Simulation summary

## PbMgOsO6 (P312, no. 149)
HSE results
calculated energy gap including spin-orbit interaction: 0.00 eV

## Mn5SnO12 (C2/m, no. 12)
HSE results
calculated energy gap including spin-orbit interaction: 3.02 eV